Calculated properties

With vdW-DF2, we obtain for Cs₂TaBr₂I₄ (C2/m) an electronic DOS in a window of about ±0.2 eV centered on the Fermi energy of 0.976 states/eV per atom.